DFT results

Crystal, System, Functional, Remark, Result
a-Si₃N₄ with 4.3 NH₂/nm² and 4.3 NH/nm², "reaction Ru(tmm)(CO)3 → Ru(tmm)(CO)2* + CO (Ru(tmm)(CO)3 = tricarbonyl(trimethylenemethane)ruthenium) at a full inhibitor layer of benzenethiol (bound by PhSH + NH2* → C6H5S* + NH3; 3.4 per nm²), lateral cell area 1.16 nm², under 10 Pa of gas", transition-state theory on r2SCAN+rVV10, "not checked against measurements; a higher saddle may lie on the way; from a constrained structure, not a true saddle; its edge-sharing tetrahedra may be unusually reactive; one patch of a glass that a learned potential made; the slab has a lower form; with estimated vibrations", Arrhenius activation energy of the reaction from the adsorbed state (250 °C) 3.07 eV; log10 of the prefactor of the reaction from the adsorbed state in s⁻¹ (250 °C) 13.5; log10 of the rate constant of the reaction from the adsorbed state in s⁻¹ (250 °C) -16.1; log10 of the reverse rate constant in s⁻¹ (250 °C) 11.3; log10 of the reaction probability per collision (250 °C) -29.9
a-Al₂O₃ (7.2 OH/nm²), "reaction O-H* + MoO2Cl2 → O-MoO2Cl* + HCl at a full inhibitor layer of hexafluoroacetylacetone (enol) (bound by Hhfac + OH* → C5HO2F6* + H2O; 2.7 per nm²), lateral cell area 1.11 nm², under 10 Pa of gas", transition-state theory on optB88-vdW//r2SCAN+rVV10, not checked against measurements; one patch of a glass that a learned potential made; the slab has a lower form; with estimated vibrations, Arrhenius activation energy of the reaction from the adsorbed state (400 °C) 1.36 eV; log10 of the rate constant of the reaction from the adsorbed state in s⁻¹ (400 °C) 1.4; log10 of the reverse rate constant in s⁻¹ (400 °C) 7.9; log10 of the reaction probability per collision (400 °C) -11.8
methyl-functionalized amorphous SiO₂ (model of SiOCH) with 2.8 Si-CH₃/nm² and 1.4 OH/nm², "reaction OH* + FC6H4NH2 → C6H5FN* + H2O, lateral cell area 1.45 nm², under 10 Pa of gas", transition-state theory on HSE06-D3(BJ)//r2SCAN+rVV10, r2SCAN+rVV10 missed its lab check on sticking probabilities; one patch of a glass that a learned potential made; the slab may have a lower form; with estimated vibrations, Arrhenius activation energy of the reaction from the adsorbed state (250 °C) 1.79 eV; log10 of the rate constant of the reaction from the adsorbed state in s⁻¹ (250 °C) -5.3; log10 of the reverse rate constant in s⁻¹ (250 °C) 2.0; log10 of the reaction probability per collision (250 °C) -14.0
clean (100)-oriented TiN surface, "reaction [C6H6N]* + Ru(EtCp)2 → EtCp* + [C6H6N]Ru(EtCp)* (Ru(EtCp)2 = bis(ethylcyclopentadienyl)ruthenium) at a full inhibitor layer of aniline (bound by aniline → C6H6N* + ½ H2; 4.5 per nm²), less one molecule per cell,, lateral cell area 1.78 nm², under 10 Pa of gas", transition-state theory on optB88-vdW//r2SCAN+rVV10, "not checked against measurements; a lower path may exist; from a constrained structure, not a true saddle; its electronic state is in doubt; with estimated vibrations", Arrhenius activation energy of the reaction from the adsorbed state (250 °C) 4.90 eV; log10 of the rate constant of the reaction from the adsorbed state in s⁻¹ (250 °C) -33.7
bare W(110) slab, "reaction HfCl4 → HfCl3* + Cl* at a full inhibitor layer of CF3COOH (bound by CF3COOH → C2OF3* + O* + ½ H2; 3.4 per nm²), lateral cell area 1.48 nm², under 10 Pa of gas", transition-state theory on r2SCAN+rVV10, "not checked against measurements; from a constrained structure, not a true saddle; with estimated vibrations", "Arrhenius activation energy of the reaction from the adsorbed state (250 °C) 0.05 eV; log10 of the prefactor of the reaction from the adsorbed state in s⁻¹ (250 °C) 13.1; log10 of the rate constant of the reaction from the adsorbed state in s⁻¹ (250 °C) 12.6; log10 of the reverse rate constant in s⁻¹ (250 °C) 6.8; log10 of the forward rate per site in s⁻¹, ignoring the reverse reaction (250 °C) 4.1"
"Si(100)-(2×1), with one H on each dimer atom", "reaction PH2(tBu) → PH(tBu)* + H* (opening one of the surface's Si-Si bonds; PH2(tBu) = (tert-butyl)phosphine), 1.18 nm² cell, gas at 10 Pa", transition-state theory on optB88-vdW//r2SCAN+rVV10, r2SCAN+rVV10 missed its lab check on sticking probabilities, "Arrhenius activation energy of the reaction from the adsorbed state (250 °C) 1.07 eV; log10 of the rate constant of the reaction from the adsorbed state in s⁻¹ (250 °C) 1.8; log10 of the reverse rate constant in s⁻¹ (250 °C) 0.4; log10 of the forward rate per site in s⁻¹, ignoring the reverse reaction (250 °C) -6.8"
bare C54 TiSi₂(001) surface, "reaction Hf(NMe2)4 → Hf(NMe2)3* + NMe2* (Hf(NMe2)4 = tetrakis(dimethylamido)hafnium) at a full inhibitor layer of trimethoxy(propyl)silane (bound by Si(nPr)(OMe)3 → SiC5H13O2* + CH3O*; 1.3 per nm²), less one molecule per cell,, lateral cell area 1.57 nm², under 10 Pa of gas", transition-state theory on r2SCAN+rVV10, not checked against measurements; the slab has a lower form; with estimated vibrations, "Arrhenius activation energy of the reaction from the adsorbed state (250 °C) 0.75 eV; log10 of the prefactor of the reaction from the adsorbed state in s⁻¹ (250 °C) 13.1; log10 of the rate constant of the reaction from the adsorbed state in s⁻¹ (250 °C) 5.9; log10 of the reverse rate constant in s⁻¹ (250 °C) 7.6; log10 of the forward rate per site in s⁻¹, ignoring the reverse reaction (250 °C) 4.1"
bare Cu(111) slab, "reaction Hf(NMe2)4 → C8H23HfN4* + H* (by C-H scission; Hf(NMe2)4 = tetrakis(dimethylamido)hafnium) at a full inhibitor layer of (dimethylamino)dimethyl(octyl)silane (bound by SiMe2(nOct)(NMe2) → SiC12H28N* + ½ H2; 1.3 per nm²), less one molecule per cell,, lateral cell area 1.48 nm², under 10 Pa of gas", transition-state theory on r2SCAN+rVV10, not checked against measurements; with estimated vibrations, Arrhenius activation energy of the reaction from the adsorbed state (250 °C) 0.96 eV; log10 of the prefactor of the reaction from the adsorbed state in s⁻¹ (250 °C) 13.1; log10 of the rate constant of the reaction from the adsorbed state in s⁻¹ (250 °C) 3.8; log10 of the reverse rate constant in s⁻¹ (250 °C) 6.2; log10 of the reaction probability per collision (250 °C) -4.3
"Ru(0001), with a quarter layer of O in hcp hollows (2×2)", "reaction RuCp2 → C10H9Ru* + H* (by C-H scission, on the surface's metal atoms; RuCp2 = bis(cyclopentadienyl)ruthenium), 1.01 nm² cell, gas at 10 Pa", transition-state theory on rev-vdW-DF2//r2SCAN+rVV10, this method missed its lab check on sticking probabilities, Arrhenius activation energy of the reaction from the adsorbed state (250 °C) 0.24 eV; log10 of the rate constant of the reaction from the adsorbed state in s⁻¹ (250 °C) 10.7; log10 of the reverse rate constant in s⁻¹ (250 °C) 10.4; log10 of the reaction probability per collision (250 °C) 0.0
amorphous HfO2 with 6.7 OH per nm², "reaction [C6H5S]* + HfCl4 → Cl* + [C6H5S]HfCl3 at a full inhibitor layer of benzenethiol (bound by PhSH + OH* → C6H5S* + H2O; 4.2 per nm²), 1.19 nm² cell, gas at 10 Pa", transition-state theory on rev-vdW-DF2//r2SCAN+rVV10, not checked against measurements; one patch of a glass that a learned potential made; other bonds change too; with estimated vibrations, Arrhenius activation energy of the reaction from the adsorbed state (250 °C) 0.67 eV; log10 of the rate constant of the reaction from the adsorbed state in s⁻¹ (250 °C) 6.7; log10 of the reaction probability per collision (250 °C) -9.5